First-principles data

| Crystal | Symmetry | Method | Result |
|---|---|---|---|
| Li₃V₅O₁₀ | P1̄, No. 2 | r2SCAN+U | crystal density 3.99 g/cc; decomposition energy (negative if stable) 57 meV/atom |
| Sr₈Ni | Fm3̄m, No. 225 | r²SCAN | crystal density 2.81 g/cc; cohesion energy 2.11 eV atom⁻¹; electronic DOS g(E_F) 0.65 per eV per atom |
| Cu2CdSiSeS3 | Cm | r2SCAN+rVV10 | crystal density 4.69 g/cc; decomposition energy (negative if stable) 12 meV/atom; cohesion energy 3.88 eV atom⁻¹ |
| Pd₆HgTe₂ | I4mm, No. 107 | r2SCAN+rVV10 | crystal density 10.78 g/cc; decomposition energy (negative if stable) 22 meV/atom; cohesion energy 3.87 eV atom⁻¹; electronic DOS g(E_F) 0.58 per eV per atom |